* iron(III) selenide (C2/m): DFT-r2SCAN magnetic moment 0.00 μB per atom
* Nb1 O6 Sc1 Sn2 (R3m): r2SCAN+rVV10 magnetic moment 0.00 μB per atom
* Cs1 I3 Lu1 (P63/mmc): DFT-HSE06 magnetic moment 0.00 μB per atom
* Cs4HfTe4 (P-43m): r2SCAN+rVV10 magnetic moment 0.00 μB per atom
* Al1 Ba3 I1 S4 (Ima2): r2SCAN+rVV10 magnetic moment 0.00 μB per atom
* Al3 Eu1 (Pm-3m): DFT-r2SCAN magnetic moment 0.00 μB per atom
* PuC (I4/mmm): DFT-r2SCAN magnetic moment 2.08 μB per atom
* rubidium iron molybdate (P-3): DFT-r2SCAN magnetic moment 0.00 μB per atom
* As1 Cl2 Mn1 Na3 (P4/nmm): DFT-PBE magnetic moment 0.00 μB per atom
* N2 Na1 U1 (P63/mmc): DFT-r2SCAN magnetic moment 0.00 μB per atom
* Nb4 Si3 Tc1 (I4/mcm): DFT-r2SCAN magnetic moment 0.00 μB per atom
* MnOCl2·2H2O (C2/m): r2SCAN+rVV10 magnetic moment 0.00 μB per atom
* L10 TiGa (P4/mmm): DFT-PBE magnetic moment 0.00 μB per atom
* Er3Pd4Sn4 (Immm): DFT-PBE (remark: 4f moments left out) magnetic moment 0.00 μB per atom
* BeSnP2 (I-42d): DFT-r2SCAN magnetic moment 0.00 μB per atom
* AgHg2InTe4 (I-42m): HSEsol magnetic moment 0.00 μB per atom